DFT results

Crystal; Symmetry; Case; Method; Result
YRu2Si2; I4/mmm; -; r2SCAN; calculated band gap 0.00 eV
γ-Sr2GeSe4; -; -; r²SCAN+rVV10; energy of the cheapest swap of two unlike atoms 2.72 eV
HfTi2N4; Cmcm; -; PBEsol; formation energy -1.64 eV per atom
Al4SiC4; P63mc; interstitial Cu; the study of a defect (r²SCAN, against HSE06's band edges, with one trapped carrier's self-interaction removed); "defect's formation energy in mid-gap, under the growth that favours it 2.87 eV; interstitial's formation energy in mid-gap, from its element 2.71 eV"